polar orthorhombic (Pca21) Hf0.5Zr0.5O2 with Y on 6.25% of the cation sites and H on 3.12% of the anion sites, stress-free, one quasi-random Hf15Zr15Y2O62H2 cell by r²SCAN+rVV10 (remark: not checked against measurements) → orientationally averaged ε∞ 4.86
P21/c monoclinic phase of Hf0.5Zr0.5O2 with Sr dopants on 6.25% of cation sites and Ta co-dopants on 12.5%, stress-free, one quasi-random Hf13Zr13Ta4Sr2O64 cell by LDA (remark: not checked against measurements) → orientationally averaged ε∞ 5.20
P21/c monoclinic phase of ZrO2 with Mg dopants on 6.25% of cation sites and Nb co-dopants on 12.5%, stress-free, one quasi-random Zr26Nb4Mg2O64 cell by PBEsol (remark: not checked against measurements) → orientationally averaged ε∞ 5.41
ferroelectric orthorhombic ZrO2 (space group Pca21) with 1.56% of the anion sites occupied by S, stress-free, Zr32O63S cell by LDA (remark: not checked against measurements) → orientationally averaged ε∞ 5.63